First-principles data

Formula  Symmetry  System  experimental value  Theory  Remark  Result
Sb$_3$GaSe$_4$Te$_2$  -  two-dimensional structure  -  PBE+D3(BJ)  doubtful  conduction band minimum below the vacuum level 4.6 eV
In$_3$AlAs$_4$  R3m  neutral As on the In site (site 3 of 3), 32-atom supercell, elemental reference states  -  LAK  doubtful: it includes the strain energy of another functional's geometry  ΔE$_f$ 2.2 eV
InAlO3  R32  neutral In-on-Al antisite, 40-atom cell  -  PBE0@PBE  -  calculated max. energy gap near E$_F$ 4.544 eV; calculated occupied-unoccupied gap 4.544 eV
Al$_3$InO$_6$  R3  neutral interstitial Al, 40-atom supercell, elemental reference states  -  SevenNet-l3i5 (machine-learned potential)  -  ΔE$_f$ 4.8 eV
LaNi$_2$Si$_2$  -  thin film exposing the (100) face, film thickness ~8 Å, plane indexed on the ordered lattice, Sr replacing the outermost La atoms  -  DFT (PBEsol)  doubtful  DOS within ~0.2 eV of E$_F$ 0.579 states/eV per atom
Pb$_4$TeSe$_3$  Pm$\bar{3}$m  -  -  DFT (PBEsol)  -  a-axis lattice constant 6.198 Å
GaAlN$_2$  P4/mmm  neutral vacancy on the N sublattice (next to 2 Al and 4 Ga), (001) biaxial strain ε = +0.8%, 32-atom cell, relative to the pure elements  -  DFT-LDA  doubtful: it includes the strain energy of another functional's geometry  ΔE$_f$ 4.0 eV
Hf2Zr3N5  C2/m  neutral Zr vacancy (site 1 of 2), 30-atom cell, from the pure elements  -  DFT (PBE)  doubtful: it includes the strain energy of another functional's geometry  ΔE$_f$ 2.1 eV
SrCa2Hg3  P-3m1  -  -  DFT-LDA  -  DOS within ~0.4 eV of E$_F$ 0.622 states/eV per atom
(010)-oriented Ta$_2$O$_5$ surface  Cmmm  film thickness 6.5 Å  bulk Ta2O5 (phase not stated): band gap = 4.0 eV (approximate)  DFT (r2SCAN)  -  calculated bandgap energy 2.4 eV
Sr$_3$Ir$_2$O$_7$  Ccce  neutral interstitial H atom, periodic cell with 48 atoms  -  PW91  -  DOS within ~0.4 eV of E$_F$ 0.455 states/eV per atom
CsKTl2O2  P-1  -  -  DFT (PBEsol)  -  static dielectric constant 11